{"compound": "GaN (gallium nitride)", "system": "Be–Be complex (Be_{Ga}–Be_{i})", "method": "r²SCAN", "binding energy (positive if they attract) (Be_Ga(-1) + Be_i(+2) → Be_Ga–Be_i(+1)) [eV]": 1.90}
{"compound": "diamond (carbon)", "system": "Al–B complex (AlC–BC)", "method": "HSE06", "binding energy (positive if they attract) (Al_C(+1) + B_C(-1) + h⁺ → Al_C–B_C(+1)) [eV]": 2.32, "binding energy (positive if they attract) (Al_C(+1) + B_C(-1) → Al_C–B_C(0)) [eV]": 2.27, "binding energy (positive if they attract) (Al_C(0) + B_C(-1) → Al_C–B_C(-1)) [eV]": 0.13, "binding energy (positive if they attract) (Al_C(-1) + B_C(-1) → Al_C–B_C(-2)) [eV]": -3.09}